TASK gives a Ge vacancy near the interface of SiO2 on relaxed Si0.25Ge0.75(001) (4.7 Å into the Si0.25Ge0.75 from interface 2, at a site bonded to 3 Ge + 1 Si) (remark: one site in one model; shallow levels aren't counted; includes a wider rearrangement of the stack; a broken-symmetry spin state) an equilibrium charge state with E_F = E_VBM of Si0.25Ge0.75 of 0.00 e and a lowest-energy charge state with the Fermi level at the Si0.25Ge0.75 CBM of -2 e.